C6H6 adsorbed on Si-terminated hexagonal MoSi2(10-11) / r2SCAN+rVV10//rev-vdW-DF2 (remark: the same calculation in rev-vdW-DF2 missed its lab check) / adsorption energy E_ads (negative = bound): -0.51 eV / E_f (vs. CH4(g), H2(g)): 6.76 eV
MeCHO adsorbed on β-Si3N4(0001) with 6.0 F and 6.0 NH per nm², molecular adsorbate, areal density 0.67 nm⁻² / r2SCAN+rVV10 / surface distortion energy: 0.05 eV / adsorbate deformation energy: 0.01 eV / adsorbate-slab interaction energy, excluding deformation energies: -0.58 eV / nonlocal dispersion component of E_ads: -0.19 eV
bare Cu2O(111), ordered monolayer of the amine C6H7N (R-NH2 → RNH2*, R = phenyl), 4.84 molecules per nm², 3 per cell / optB88-vdW on rev-vdW-DF2 geometries (remark: this kind of calculation missed its lab check; such changes were mostly too negative; a non-stoichiometric surface may be more stable; not every molecule is bonded to the surface; includes a rearrangement of the surface) / ΔWF upon coating (vacuum-level offset, band bending not included): -1.67 eV
adlayer of MoCp on Mo(110), in-plane cell area 1.75 nm² / optB88-vdW//rev-vdW-DF2 (remark: not checked against measurements; at best metastable in rev-vdW-DF2; a forced packing, past saturation) / E_form per adsorbate (mean, 4.6 nm⁻², reference states Mo(s), CH4(g), H2(g)): 5.15 eV